Formula, Space group, Case, Theory, Remark, Result
H-passivated Si(110) surface with one H bonded to each top-layer Si, -, "band of the symmetric C-H stretch of CH3 bonded to Si (3 modes per cell) at the reacting site after the step Si-H* + SiMe3(NMe2) → Si-SiMe3* + HNMe2, simulation cell of 1.3 nm²", rev-vdW-DF2, the product may have lower forms, mean harmonic wavenumber weighted by IR intensity 2928 cm^-1
alpha-quartz silica, No. 154, "complex formed by a C-on-Si substitution and a Ge-on-Si substitution, charge 0, C1 symmetry, local vibrational mode: the 5th highest of 5, in a phonon gap", r²SCAN, "its lab check passed, but had no case like this; may lie within the host's longitudinal optical band", mode frequency (harmonic) 908 cm^-1; harmonic LVM frequency (defect carbon as ¹³C instead of ¹²C) 901 cm^-1